DFT results

Compound; Case; Method; Remark; min. He ion impact energy for threshold recoil [eV]; min. Ne ion impact energy for threshold recoil [eV]; min. Ar ion impact energy for threshold recoil [eV]; min. Kr ion impact energy for threshold recoil [eV]; min. Xe ion impact energy for threshold recoil [eV]; Critical electron-beam energy for recoil ejection [keV]
(2×1)-reconstructed Si0.5Ge0.5(100) surface with one H bonded to each dimer atom and 0.8 HF per nm² added afterward; recoil ejection of F from the surface, F recoil perpendicular to and away from the surface, site 0.76 Å below the outermost atom, 1 F–Si surface bond, cell area 1.22 nm², 0 K; r2SCAN molecular dynamics; "not checked against measurements; from the kinematics of one elastic head-on hit from behind, so not a sputtering threshold"; 14.1; 8.12; 9.28; 13.5; 18.4; 66.0
pristine Cu(110); recoil ejection of Cu from the surface, kick along the outward normal to the Cu atom, which has 11 Cu-Cu bonds to the surface and lies 1.14 Å below the highest atom, 0.72 nm² cell at 0 K; r2SCAN molecular dynamics; "this method missed its lab check on differences between elements' cohesive energies; may be off, as the trajectory didn't conserve energy well; it probably has to squeeze past another atom; from the kinematics of one elastic head-on hit from behind, so not a sputtering threshold"; 25.9; 7.89; 6.09; 5.88; 6.56; 146
rearranged form of amorphous SiO2 with OH, then modified (added HF: 0.7 per nm²); recoil ejection of F from the surface, kick along the outward normal to the F atom, which has 1 F-Si bond to the surface and lies 1.47 Å below the highest atom, 1.45 nm² cell at 0 K; r2SCAN molecular dynamics; "not checked against measurements; a learned potential made the glass; from the kinematics of one elastic head-on hit from behind, so not a sputtering threshold"; 15.1; 8.72; 9.97; 14.5; 19.7; 70.5
β-Si3N4(0001) with 6.0 NH2 and 6.0 NH per nm², then modified (NH2 replaced by Cl: 0.7 per nm²); recoil ejection of Cl from the surface, Cl recoil perpendicular to and away from the surface, site 0.48 Å below the outermost atom, 1 Cl–Si surface bond, cell area 1.50 nm², 0 K; r2SCAN molecular dynamics; "not checked against measurements; the fragment may still share charge with the slab where its flight was stopped; from the kinematics of one elastic head-on hit from behind, so not a sputtering threshold"; 17.2; 6.77; 6.28; 7.49; 9.34; 92.7